Computed values

Be2CuScTe4 (space group C2, monoclinic) / r2SCAN meta-GGA / energy relative to the I-42m ordering -10.88 meV atom⁻¹
Nb5TaC3N3 (space group P3m1, trigonal) / r2SCAN meta-GGA / density 8.955 g/cm³ / mean nearest-neighbor separation 2.232 angstrom / cell parameter a 3.002 angstrom / c lattice constant 17.19 angstrom / mean Ta-site bond distance (CN = 6) 2.251 angstrom
Cr2NiAg (space group P4/mmm, tetragonal) / DFT-LDA / net magnetic moment μ 0.0 μB/atom
VTiPtSe6 (space group P3m1, trigonal) / DFT-LDA / net magnetic moment μ 0.1 μB/atom
Cu4In3Sn3 (space group P3m1) / BEEF-vdW (remark: doubtful) / average DOS within approximately ±0.2 eV of the Fermi level 0.316 states/eV per atom
TlUF6 (space group R-3) / HSE06 hybrid DFT / max. atomic spin moment ms 0.856 Bohr magnetons
HfMoS2Te2 (space group P-6m2, hexagonal) / DFT-LDA / average DOS within approximately ±0.2 eV of the Fermi level 0.496 states/eV per atom
Cd4GeSiO8 (space group P2/m, monoclinic), +2.4% biaxial strain in the (010) plane, other dimensions held / evGW0@r2SCAN / theoretical Eg^dir 1.730 eV